First-principles data

Mg9Ni4Al2O16 in No. 123 was studied in PBEsol, where its maximum on-site magnetic moment equals 1.27 μ_B and its saturation magnetization equals 0.00 T.
Within r²SCAN, NaV2Se4 in No. 58 is found to have an average volume per atom of 22.0 Å3/atom.
KWSbO6 in No. 216 was studied in r²SCAN, where its E_f equals -1.96 eV atom⁻¹.
Within r²SCAN, KLa2Pt3As3 in P3m1 is found to have a density of 8.70 g/cm3, a crystal binding energy relative to isolated atoms of 4.98 eV atom⁻¹ and a DOS(E_F) of 0.39 per eV per atom.
Within r2SCAN+U, NaMn2O4 in P21 is found to have an E_f of -1.93 eV atom⁻¹.
Within r²SCAN, Hg7Ga11Ge7P25 in No. 1 (gap: HSE06, wavelength: 827, thickness: 500) is found to have a theoretical E_P at the smallest direct gap of 2.72 eV.
La2Se3 (lanthanum(III) selenide) in No. 62 was studied in HSE06, where its total magnetic moment per atom equals 0.00 μB/atom.
LiNi2Al in No. 139 was studied in r²SCAN, where its average volume per atom equals 11.1 Å3/atom.